DFT results

At the DFT (r2SCAN) level, Ba2Sc2O5 (Ima2) shows a wavenumber of the most intense Raman band of 621 cm⁻¹, an area % of the strongest Raman peak of 18, a Raman efficiency of the strongest peak of 44 ×10⁻⁹ per cm per sr, a total Raman scattering efficiency of 250 ×10⁻⁹ per cm per sr and an average electronic contribution to the dielectric constant of 3.98.

According to r2SCAN+rVV10, InGeTe3 (R-3) has a root mean square atomic displacement (In, ∥ c, 298 K) of 0.169 Å, a r.m.s. amplitude of thermal vibration of In transverse to the c-axis at T = 298 K of 0.120 Å, a root mean square atomic displacement (Ge, ∥ c, 298 K) of 0.146 Å, a r.m.s. amplitude of thermal vibration of Ge transverse to the c-axis at T = 298 K of 0.103 Å, a root mean square atomic displacement (Te, ∥ c, 298 K) of 0.139 Å and a r.m.s. amplitude of thermal vibration of Te transverse to the c-axis at T = 298 K of 0.114 Å.